Calculated properties

- Mg₃Ga₂O₆ [R3m, No. 160]: LDA electron effective mass 0.29 electron masses
- Ba₂CaSnTe₄ [P2/m, No. 10]: r2SCAN (remark: doubtful) electron effective mass 0.41 electron masses
- kesterite-type Li₂CuPS₄: SCAN+rVV10 (remark: doubtful) electron effective mass 0.71 electron masses
- ordered SiTe₀.₅S₁.₅ [C2, No. 5]: r2SCAN electron effective mass 0.50 electron masses
- Mg2SCl2 [R-3m]: rev-vdW-DF2 electron effective mass 0.54 electron masses
- Sr₃Al₂O₆ [I4/mmm, No. 139]: r2SCAN electron effective mass 0.61 electron masses
- Zn₂SnTeSe₃ [Cm, No. 8]: HSE06 (remark: doubtful) electron effective mass 0.16 electron masses
- InGeSbI6 [P312]: r2SCAN electron effective mass 0.42 electron masses
- Zr₃S₃Se₂Te [R3, No. 146]: r2SCAN+D3(BJ) electron effective mass 0.63 electron masses
- K₂RuZnC₆N₆ [Fm3̄m, No. 225]: LDA electron effective mass 0.68 electron masses
- ordered In₀.₅Al₀.₂₅Ga₀.₂₅S₀.₂₅Se₀.₇₅ [Cm, No. 8]: r2SCAN+D3(BJ) (remark: doubtful) electron effective mass 0.18 electron masses
- Ba2BN2I [R-3m]: PBEsol electron effective mass 0.37 electron masses
- CdPbSe₂ [C2/m, No. 12]: r2SCAN electron effective mass 0.26 electron masses
- LiAgTa2O6 [R3]: r2SCAN electron effective mass 1.04 electron masses
- AgCuMgSiTe4 [I-4]: PBEsol electron effective mass 0.09 electron masses
- K₄CdP₂ [R3̄m, No. 166], on the lattice of K4CdAs2: PBEsol electron effective mass 0.25 electron masses
- RbIBr₂ [P6₃/mmc, No. 194]: rev-vdW-DF2 electron effective mass 0.72 electron masses
- Sr₃TaVO₈ [R3m, No. 160]: r2SCAN (remark: doubtful) electron effective mass 5.77 electron masses
- Lu4N2TeSSe [Cm]: vdW-DF-C09 electron effective mass 0.50 electron masses
- CsK₂I₃ [P3̄m1, No. 164]: WC electron effective mass 0.32 electron masses
- ordered AlP₀.₆As₀.₄ [Imm2, No. 44]: PBEsol (remark: doubtful) electron effective mass 0.33 electron masses
- CuAgCdSiSe₂Te₂ [P1, No. 1]: HLE16 electron effective mass 0.17 electron masses
- AgHgPTe4 [Pc]: PBEsol (remark: doubtful: the gap is so narrow that the bands may be inverted) electron effective mass 0.05 electron masses
- Mg₂ZrSO₃ [Cm, No. 8]: LDA electron effective mass 0.51 electron masses
- ordered Mg₀.₅Cd₀.₂₅Zn₀.₂₅Se₀.₂₅S₀.₇₅ [Cm, No. 8]: r2SCAN electron effective mass 0.22 electron masses
- ZnSiSb2 [I-42d]: r2SCAN+D3(BJ)-ATM (remark: doubtful) electron effective mass 0.16 electron masses
- Sr3PbTe4 [Pmmm]: GAM electron effective mass 0.18 electron masses
- CaMg₅P₄ [P3̄m1, No. 164]: r2SCAN+D3(BJ)-ATM electron effective mass 0.46 electron masses
- SrPH [R3m, No. 160]: PBEsol+D3 electron effective mass 0.35 electron masses
- ordered BaSi₀.₂₅Ge₀.₇₅O₃ [P1, No. 1]: PBEsol electron effective mass 0.44 electron masses
- ScNbO4 [F-43m]: AM05 electron effective mass 0.98 electron masses
- ordered AgMg₀.₅Hg₀.₅F₃ [R3̄, No. 148]: r2SCAN electron effective mass 0.48 electron masses